Computed values

When FeSrCO₂ [P4/mmm, No. 123] (spins alternating (110) planes) is calculated with HSE06, the magnetic moment per atom is 0.0 μB/atom.